DFT results

ordered BaIn₂.₅Ga₁.₅ (space group C222), Zn dopant on an In site (site 2 of 4), 1-in-15 replacement / r²SCAN / cell length a: 6.811 Å / lattice constant b: 6.778 Å / lattice constant c: 11.61 Å / mean dopant–neighbour distance over the 4 closest atoms: 2.822 Å / lattice volume change on a per-atom basis: -1.459 %
Sr₃Ag₂Zn₂P₄ (space group P3̄m1), Se dopant on a P site (4-fold site), 1-in-16 replacement / r²SCAN / cell length a: 4.318 Å / lattice constant c: 15.29 Å / mean dopant–neighbour distance over the 4 closest atoms: 2.843 Å / lattice volume change on a per-atom basis: 0.757 %
ordered MgGeP₀.₅As₁.₅ (space group C2), Si dopant on a Ge site, 1-in-8 replacement / r²SCAN / cell length a: 12.36 Å / lattice constant b: 5.929 Å / lattice constant c: 5.889 Å / mean dopant–neighbour distance over the 4 closest atoms: 2.336 Å / lattice volume change on a per-atom basis: -0.673 %
LiCoSO₄F (space group P1̄), Mn dopant on a Co site (site 1 of 2), 1-in-4 replacement / r²SCAN / cell length a: 5.181 Å / lattice constant b: 5.427 Å / lattice constant c: 7.274 Å / mean dopant–neighbour distance over the 6 closest atoms: 2.134 Å / lattice volume change on a per-atom basis: 1.905 %
BaGa₃, (101̄1)-oriented film, thickness t ≈ 7 Å / GGA-PBEsol / cell length a: 7.188 Å / lattice constant b: 15.32 Å / mean distance to the closest neighbouring atom: 2.838 Å / thickness t measured between outermost atomic centres: 6.110 Å
ordered Ge₀.₄Si₀.₆C, P dopant on a Si site (site 2 of 3) in a sheet, 1-in-12 replacement / r²SCAN / cell length a: 2.899 Å / lattice constant b: 2.946 Å / thickness t measured between outermost atomic centres: 10.70 Å / mean dopant–neighbour distance over the 4 closest atoms: 1.766 Å / relative change in area per atom: -0.738 %
Heusler Co₂FeSi, Mg dopant on a Si site, 1-in-8 replacement / r²SCAN / cell length a: 5.613 Å / mean dopant–neighbour distance over the 8 closest atoms: 2.498 Å / lattice volume change on a per-atom basis: 0.842 %
Ti₅Se₄ (space group I4/m), N dopant on a Se site, 1-in-12 replacement / r²SCAN / cell length a: 9.707 Å / lattice constant c: 3.434 Å / mean dopant–neighbour distance over the 6 closest atoms: 2.270 Å / lattice volume change on a per-atom basis: -1.228 %
BaCuCrAs₂ (space group I4̄m2) / r²SCAN / cell length a: 4.130 Å / lattice constant c: 12.95 Å
Ga₄GeSb₂Se (space group I4̄2m), Sn dopant on a Sb site, 1-in-10 replacement / r²SCAN / cell length a: 5.947 Å / lattice constant c: 11.90 Å / mean dopant–neighbour distance over the 4 closest atoms: 2.588 Å / lattice volume change on a per-atom basis: -0.007 %
YScPt₂ (space group P2₁/m), Co dopant on a Pt site (10-fold site), 1-in-16 replacement / r²SCAN / cell length a: 5.715 Å / lattice constant b: 4.531 Å / lattice constant c: 6.512 Å / mean dopant–neighbour distance over the 10 closest atoms: 2.872 Å / lattice volume change on a per-atom basis: -1.039 %
SrIn2I4 (space group C2/m) / HSE / cell length a: 15.98 Å / lattice constant b: 4.801 Å / lattice constant c: 10.45 Å / mass per unit volume: 4.222 g/cm³ / mean distance to the closest neighbouring atom: 3.286 Å / β angle of the conventional unit cell: 126.0 degrees